With r2SCAN+rVV10, we obtain for atomic Br adsorbed on hydroxylated monoclinic HfO2(-111), with 2.3 terminal OH and 2.3 bridging OH per nm² (adsorbate loading of 0.76 per nm²) a shortest bond length between an Br atom of the adsorbate and an Hf atom of the surface of 2.81 Å and a closest H···Br hydrogen-bonding contact, surface O-H as donor of 2.44 Å.
With rev-vdW-DF2, we obtain for SiBr4 adsorbed on the Si-terminated HfSi(210) surface (b < c < a) a closest Br(ads)–Hf(surf) contact of 2.83 Å and a largest Br-Si bond length inside the adsorbate of 2.31 Å.